Computed values

crystal	symmetry	theory	result	measured
Ba2ScO3Br	P4/nmm, tetragonal	r²SCAN shifted to the HSE06 gap	refractive index extrapolated to infinite wavelength 1.93; electronic part of the relative permittivity (εel) 3.74; refractive index at 589 nm 1.97; birefringence Δn at long wavelengths 0.031; birefringence Δn at 589 nm 0.034; Abbe's number 38	-
AgSbS2	P21/m	r²SCAN+rVV10 shifted to the HSE06 gap	refractive index extrapolated to infinite wavelength 3.28; electronic part of the relative permittivity (εel) 10.8; refractive index at 589 nm 4.06; birefringence Δn at long wavelengths 0.375; birefringence Δn at 589 nm 0.933; direct absorption onset at α = 1 μm⁻¹ 1.80 eV	AgSbS2 (miargyrite, C2/c): size of the birefringence 0.45 (at 589 nm)
Rb2TiCl4F2	C2/m, monoclinic	r²SCAN+rVV10 shifted to the HSE06 gap	refractive index extrapolated to infinite wavelength 1.74; electronic part of the relative permittivity (εel) 3.03; refractive index at 589 nm 1.79; birefringence Δn at long wavelengths 0.142; birefringence Δn at 589 nm 0.182; Abbe's number 19	-
Na2TlUCl6	R3, rhombohedral	r²SCAN+U shifted to the HSE06 gap	refractive index extrapolated to infinite wavelength 1.75; electronic part of the relative permittivity (εel) 3.08; refractive index at 589 nm 1.80; birefringence Δn at long wavelengths 0.011; birefringence Δn at 589 nm 0.011; Abbe's number 20	-
SrMg2ZnF8	Cmmm, orthorhombic	r²SCAN shifted to the HSE06 gap	refractive index extrapolated to infinite wavelength 1.42; electronic part of the relative permittivity (εel) 2.00; refractive index at 589 nm 1.42; birefringence Δn at long wavelengths 0.015; birefringence Δn at 589 nm 0.015; Abbe's number 110	-
Ca2AsP	P-6m2	r²SCAN+rVV10 shifted to the HSE06 gap	refractive index extrapolated to infinite wavelength 2.91; electronic part of the relative permittivity (εel) 8.49; refractive index at 589 nm 3.66; birefringence Δn at long wavelengths 0.687; birefringence Δn at 589 nm 1.967; direct absorption onset at α = 1 μm⁻¹ 0.85 eV	-
LiPaN2	I41/amd, tetragonal	r²SCAN shifted to the HSE06 gap	refractive index extrapolated to infinite wavelength 2.59; electronic part of the relative permittivity (εel) 6.71; refractive index at 589 nm 2.75; birefringence Δn at long wavelengths 0.036; birefringence Δn at 589 nm 0.076; Abbe's number 12	-
Ca3Fe2W2O12	R3m, rhombohedral	r²SCAN+U shifted to the HSE06 gap	refractive index extrapolated to infinite wavelength 2.19; electronic part of the relative permittivity (εel) 4.79; refractive index at 589 nm 2.29; birefringence Δn at long wavelengths 0.038; birefringence Δn at 589 nm 0.049; Abbe's number 15	-
C10H24N2NiO6	C2, monoclinic	r²SCAN+rVV10 shifted to the HSE06 gap	refractive index extrapolated to infinite wavelength 1.52; electronic part of the relative permittivity (εel) 2.32; refractive index at 589 nm 1.54; birefringence Δn at long wavelengths 0.052; birefringence Δn at 589 nm 0.055; Abbe's number 73	-
C9H8MnO8	P-1	r²SCAN+rVV10 shifted to the HSE06 gap	refractive index extrapolated to infinite wavelength 1.76; electronic part of the relative permittivity (εel) 3.10; refractive index at 589 nm 1.81; birefringence Δn at long wavelengths 0.299; birefringence Δn at 589 nm 0.346; Abbe's number 22	-
Na2AuAs	Cmcm, orthorhombic	r²SCAN shifted to the HSE06 gap	refractive index extrapolated to infinite wavelength 3.51; electronic part of the relative permittivity (εel) 12.3; refractive index at 589 nm 3.03; birefringence Δn at long wavelengths 1.616; birefringence Δn at 589 nm 2.421; direct absorption onset at α = 1 μm⁻¹ 1.04 eV	-
Zn2SnGeAs4	I-4, tetragonal	r²SCAN shifted to the HSE06 gap	refractive index extrapolated to infinite wavelength 3.51; electronic part of the relative permittivity (εel) 12.3; refractive index at 589 nm 4.47; birefringence Δn at long wavelengths 0.005; birefringence Δn at 589 nm 0.076; direct absorption onset at α = 1 μm⁻¹ 0.93 eV	-
CsSrSbBr6	P312, trigonal	r²SCAN+rVV10 shifted to the HSE06 gap	refractive index extrapolated to infinite wavelength 1.89; electronic part of the relative permittivity (εel) 3.57; refractive index at 589 nm 1.98; birefringence Δn at long wavelengths 0.005; birefringence Δn at 589 nm 0.010; Abbe's number 13	-
TmFeO3	Pnma	r²SCAN+U shifted to the HSE06 gap	refractive index extrapolated to infinite wavelength 2.16; electronic part of the relative permittivity (εel) 4.69; refractive index at 589 nm 2.24; birefringence Δn at long wavelengths 0.053; birefringence Δn at 589 nm 0.062; Abbe's number 19	-
MgV4S8	F-43m, cubic	r²SCAN shifted to the HSE06 gap	refractive index extrapolated to infinite wavelength 3.24; electronic part of the relative permittivity (εel) 10.5; refractive index at 589 nm 4.38; direct absorption onset at α = 1 μm⁻¹ 1.65 eV; calculated onset energy in excess of the band gap Eg 0.01 eV; direct absorption onset at α = 10 μm⁻¹ 1.65 eV	-
C10H10N2S6	P-1, triclinic	r²SCAN+rVV10 shifted to the HSE06 gap	refractive index extrapolated to infinite wavelength 2.43; electronic part of the relative permittivity (εel) 5.92; refractive index at 589 nm 2.23; birefringence Δn at long wavelengths 1.180; birefringence Δn at 589 nm 0.706; direct absorption onset at α = 1 μm⁻¹ 1.34 eV	-